Computed values

Calculations on the reaction AlH3(N(CH3)3)* → AlH3* + N(CH3)3* on Al-terminated θ-CuAl2(001) precovered with 6.2 I per nm² (1.46 nm² cell) with optB88-vdW//rev-vdW-DF2 (remark: the same calculation in rev-vdW-DF2 missed its lab check on clean surfaces' barriers; the layer rearranges into a higher form than its reference, and a lower one may exist; the surface itself rearranges; no saddle, and the path may rise further) yield an energy of the proposed path's top above the adsorbed reactant of 0.95 eV.

With RPBE//rev-vdW-DF2, we obtain for the reaction Ir(C2H4)2(acac)* → Ir(CH3C(O)CC(CH3)O)(C2H4)2* + H* on Ir(111) precovered with 5.0 C2H5 per nm² (1.61 nm² cell, acac: acetylacetonate) (remark: the barrier may be far too high, as the top wasn't joined to the reactant; no saddle, as the path falls straight to the products; the reactant is unbound in this method, so this means little) an energy of the proposed path's top above the adsorbed reactant of 5.60 eV.

Calculations on the reaction NiCp(NO)* → Ni(NO)* + (Cp)* on Al-terminated Ni2Al3(10-11) with RPBE//rev-vdW-DF2 (remark: it probably has a faster way to split; no saddle, and the path may rise further) yield an energy of the proposed path's top above the adsorbed reactant of 0.36 eV and an energy of the proposed path's top relative to the gas-phase reactant of -1.55 eV.

With r²SCAN+rVV10//rev-vdW-DF2, we obtain for Ta(NH2)I5(ads) → Ta(NH2)I4(ads) + I(ads) on ε-TaN(10-11) (N termination) (remark: the same calculation in rev-vdW-DF2 missed its lab check; no saddle, as the path falls straight to the products) an energy of the proposed path's top above the adsorbed reactant of 0.02 eV.

With r²SCAN+rVV10//rev-vdW-DF2, we obtain for the reaction Al(CH3CH(CH2)CH3)(MeCp)* → Al(CH3CH(CH2)CH3)* + (MeCp)* on Al/Sc-terminated Al3Sc(111) (remark: the same calculation in rev-vdW-DF2 missed its lab check; no saddle, as the path falls straight to the products) an energy of the proposed path's top above the adsorbed reactant of 0.06 eV.

Calculations on the reaction HfCp(NH)Cl2* → Hf(HCl)CpNCl* on Hf/N-terminated HfN(100) with rev-vdW-DF2 (remark: this method missed its lab check; no saddle, and the path may rise further) yield an energy of the proposed path's top above the adsorbed reactant of 3.19 eV.

With r²SCAN+rVV10//rev-vdW-DF2, we obtain for the reaction Ti(CH3)2Cp2* → Ti(CH3)Cp2* + CH3* on Si-terminated C54-TiSi2(111) precovered with 2.8 (Cp) per nm² (1.82 nm² cell) (remark: the same calculation in rev-vdW-DF2 missed its lab check on clean surfaces' barriers; no saddle, and the path may rise further) an energy of the proposed path's top above the adsorbed reactant of 0.21 eV.

With rev-vdW-DF2, we obtain for the elementary step Si2H6* → 2 SiH3* on a CoSi2(111) slab with Si termination and 6.3 CH2CHCH2/nm² precoverage (1.12 nm² cell) (remark: this method missed its lab check on clean surfaces' barriers; the surface itself rearranges; the search may have missed a lower arrangement of the layer; no saddle, and the path may rise further) an energy of the proposed path's top above the adsorbed reactant of 2.88 eV and an energy of the proposed path's top relative to the gas-phase reactant of 2.51 eV.

Calculations on the reaction Pt(CH2CHCH2)2* → Pt(CH2CHCH2)* + CH2CHCH2* on Si-terminated PtSi(011) (axes b < a < c) precovered with 3.8 CH2CHCH2 per nm² (1.58 nm² cell) with RPBE//rev-vdW-DF2 (remark: the layer rearranges into a higher form than its reference, and a lower one may exist; no saddle, and the path may rise further) yield an energy of the proposed path's top above the adsorbed reactant of 0.25 eV.